Computed values

We ran r2SCAN meta-GGA on P replacing As (PAs) in BaCu6As2 (P4/mmm) (1 out of 8) and found that its energy of substitution is -0.17 eV.

We ran WC on P replacing Te (PTe) (site 1 of 3) in Hg2SeTe (P3m1) (1 out of 9) and found that its energy of substitution is 0.34 eV.

We ran r2SCAN+rVV10 on Si replacing Al (SiAl) in SrNiAl2 (Cmcm) (1 out of 16) and found that its energy of substitution is -0.35 eV.

When Bi replacing Te (BiTe) (site 3 of 4) in Cd3SeTe2 (Cm) (1 out of 12) is calculated with r2SCAN+D3(BJ)-ATM (remark: doubtful), the energy of substitution is 2.18 eV.

When Cu replacing Zn (CuZn) in Mg2Cd2ZnS5 (Cm) (1 out of 5) is calculated with r2SCAN meta-GGA, the energy of substitution is 2.02 eV.

When S substituting for P in Pd2SnP (Pnma) (1 in 8) is calculated with r2SCAN meta-GGA, the energy of substitution is 0.29 eV.

We ran optB86b-vdW on Ge replacing Ga (GeGa) in Ir2Ni5Ga (Fmmm) (1 out of 4) (remark: doubtful: it includes the strain energy of another functional's geometry) and found that its energy of substitution is 0.28 eV.

We ran MACE-MPA-0 (machine-learned potential) on Al replacing Zn (AlZn) (next to 8 Sc and 6 Zn) in Sc5FeZn4 (P4/mmm) (1 out of 16) and found that its energy of substitution is -0.16 eV.

When Al replacing Mo (AlMo) in D019 MoCo3 (1 out of 6) is calculated with AM05 (remark: doubtful: it includes the strain energy of another functional's geometry), the energy of substitution is -0.52 eV.

We ran r2SCAN meta-GGA on Ag replacing Mo (AgMo) in scheelite-type BaMoO4 (1 out of 4) and found that its energy of substitution is 14.06 eV.

We ran optB88-vdW on a substitutional Mo impurity (MoGe) (site 2 of 2) in 4H-Ge (1 out of 32) (remark: doubtful: it includes the strain energy of another functional's geometry) and found that its energy of substitution is 2.76 eV.

When Hg replacing In (HgIn) in La4RhIn (C2/c) (1 out of 4) is calculated with HSE06 hybrid DFT, the energy of substitution is 0.13 eV.

When In replacing Ge (InGe) in Sc2GeSe4 (I4_1/amd) (1 out of 4) is calculated with HSE06 hybrid DFT (remark: doubtful: it includes the strain energy of another functional's geometry), the energy of substitution is -0.76 eV.

We ran DFT (PBEsol) on O replacing S (OS) (2-fold site) in PdGeS2Se (C2/m) (1 out of 12) (remark: doubtful: it includes the strain energy of another functional's geometry) and found that its energy of substitution is -1.40 eV.

When Cd replacing Ag (CdAg) in PtAgBi6 (R-3) (1 out of 4) is calculated with HSE06 hybrid DFT, the energy of substitution is -0.02 eV.

We ran r2SCAN meta-GGA on As replacing Ge (AsGe) in Ca3IrIn3Ge2 (P31m) (1 out of 6) and found that its energy of substitution is -1.23 eV.

We ran mBEEF on Mo replacing vanadium (Mo_{V}) (site 2 of 3) in V7Ir (I4/mmm) (1 out of 28) (remark: doubtful: it includes the strain energy of another functional's geometry) and found that its energy of substitution is -0.16 eV.

When C replacing O (CO) in Zn2SiO4 (I-42d) (1 out of 16) is calculated with HSE06 hybrid DFT, the energy of substitution is 7.78 eV.

When Cl replacing S (ClS) in MgZn3S4 (P-43m) (1 out of 16) is calculated with DFT (PBEsol), the energy of substitution is 1.54 eV.

When In replacing Cd (InCd) in CdZn3Te4 (R3m) (1 out of 4) is calculated with optB88-vdW (remark: doubtful: it includes the strain energy of another functional's geometry), the energy of substitution is 0.79 eV.

When Ga substituting for Pt (next to 6 Se) in PtSeTe (C2/m) (1 in 12) is calculated with rVV10, the energy of substitution is -0.33 eV.

When S replacing O (SO) in BaCu2O4 (I4_1/a) (1 out of 16) is calculated with SevenNet-0 (machine-learned potential), the energy of substitution is 1.69 eV.

When Sn replacing Ga (SnGa) (site 3 of 4) in Mg2ZnGa9 (P4/mmm) (1 out of 18) is calculated with MACE-MPA-0 (machine-learned potential), the energy of substitution is 0.23 eV.

When Al replacing B (AlB) in YFeCo3B (P6/mmm) (1 out of 6) is calculated with r2SCAN meta-GGA, the energy of substitution is 1.53 eV.

We ran PET-OMat-S (machine-learned potential) on S replacing As (SAs) (site 1 of 3) in SrPt4As6 (C2/c) (1 out of 24) and found that its energy of substitution is 0.21 eV.

When N substituting for O (site 1 of 3) in SrGa2O4 (Ama2) (1 in 24) is calculated with SevenNet-l3i5 (machine-learned potential), the energy of substitution is 4.79 eV.

When Zn replacing Ni (ZnNi) (site 1 of 4) in ScMn3Ni8 (P3m1) (1 out of 24) is calculated with r2SCAN meta-GGA, the energy of substitution is -0.07 eV.

We ran r2SCAN meta-GGA on In replacing Al (InAl) in G-phase MnAl12 (1 out of 24) and found that its energy of substitution is 0.73 eV.

We ran r2SCAN+rVV10 on Ca substituting for Zr in 1T-ZrTe2 (P-3m1) (1 in 9) and found that its energy of substitution is 0.52 eV.

When Bi substituting for Al in Al6Ge5 (R-3c) (1 in 24) is calculated with rev-vdW-DF2 (remark: doubtful: it includes the strain energy of another functional's geometry), the energy of substitution is 1.56 eV.

When Li replacing Pd (LiPd) in Pd2B (Pnnm) (1 out of 16) is calculated with HSE06 hybrid DFT, the energy of substitution is 0.72 eV.

When Cl replacing Te (ClTe) (site 2 of 2) in Zn5STe4 (Cm) (1 out of 12) is calculated with PET-MAD-S 1.6+D3(BJ) (machine-learned potential), the energy of substitution is -0.10 eV.